Calculations on the reaction Ni(iPr-amd)* + H* → Ni* + HiPr-amd* on Ni/Si-terminated NiSi(111) (HiPr-amd: N,N'-diisopropylacetamidine, iPr-amd: N,N'-diisopropylacetamidinate) with harmonic transition-state theory on r2SCAN+rVV10//rev-vdW-DF2 (remark: the same calculation in rev-vdW-DF2 missed its lab check on barriers; no saddle was found on the path) yield a log10(kf/s⁻¹) at 200 °C, per site at unit coverages of -8.7, a log10(kf/s⁻¹) at 300 °C, per site at unit coverages of -4.6, a log10(kf/s⁻¹) at 400 °C, per site at unit coverages of -1.8 and a log10 kb (s⁻¹ per site, unit coverages) at 300 °C of 0.0.

Calculations on the reaction Ru(Me-amd)2* → Ru(Me-amd)* + Me-amd* on Ru(10-11) (Me-amd: N,N'-dimethylacetamidinate) with harmonic transition-state theory on RPBE//rev-vdW-DF2 (remark: a much lower path may exist; DFT didn't follow the whole path) yield a 200 °C forward rate constant, log10(k/s⁻¹) of 0.2, a 300 °C forward rate constant, log10(k/s⁻¹) of 2.9, a 400 °C forward rate constant, log10(k/s⁻¹) of 4.7 and a log10 kb (s⁻¹ per site, unit coverages) at 300 °C of 0.6.